DFT results

At the PET-MAD-S 1.6 (machine-learned potential) level, ordered CdSe0.8Te0.2 (R-3m) shows a bulk modulus of 61 GPa.

At the PET-OMAD-S (machine-learned potential) level, ordered Mo0.5W0.5Se3 (C2/m) shows a bulk modulus of 75 GPa.

According to PET-OMAD-S (machine-learned potential), Nb2Ru2Ta3V (Fmmm) has a bulk modulus of 208 GPa.

At the PBEsol level, Ga4O4Si (I-4) shows a bulk modulus of 80 GPa.

According to PET-OMAD-S (machine-learned potential), Al3PN2 (P3m1) has a bulk modulus of 136 GPa.

According to PET-OMat-S+D3(BJ) (machine-learned potential), As4CdGeIn2 (I-42m) has a bulk modulus of 55 GPa.

According to MACE-MPA-0 (machine-learned potential), Mg2SnGeO6 (R3) has a bulk modulus of 150 GPa.

According to HSE06, Au3Cd2Si (R-3m) has a bulk modulus of 109 GPa.

At the PET-OMat-S (machine-learned potential) level, AsGaIn5P5 (P3m1) shows a bulk modulus of 58 GPa.

According to PET-OMat-S+D3(BJ) (machine-learned potential), CGaLi (F-43m) has a bulk modulus of 119 GPa.

According to PET-MAD-S 1.6 (machine-learned potential), AlNb6Re (Pm-3) has a bulk modulus of 148 GPa.

According to PET-OMat-S (machine-learned potential), MoPt2Zn (P4/mmm) has a bulk modulus of 205 GPa.

At the PBEsol level, AgPd2Sr2 (Immm) shows a bulk modulus of 63 GPa.

At the PET-OMAD-S (machine-learned potential) level, Bi3Cs3S5Se (Cm) shows a bulk modulus of 36 GPa.

At the PET-OMat-S (machine-learned potential) level, AgBi2La (P4/nmm) shows a bulk modulus of 50 GPa.

At the PET-OMAD-S (machine-learned potential) level, LaY3 (Pm-3m) shows a bulk modulus of 33 GPa.